hybrid DFT (HSE06) gives Ag on Si's site in diamond cubic Si in Fd-3m (charge 0, spin 1/2, about Cs symmetry, nucleus: Si with 3 Si at 2.32 to 2.35 Å and 1 Ag at 2.48 Å, 3.97 Å from the atom with the most spin) (remark: not the lowest state that a search found; not HSE06's ground state; may be spin-contaminated; sensitive to the k-mesh; rough, as it's sensitive to the k-mesh; the isotropic part lacks core polarization) a ²⁹Si Fermi contact term of 143 MHz and an axial spin-dipolar term b of the ²⁹Si A-tensor (A∥ = a_iso + 2b) of 39.4 MHz.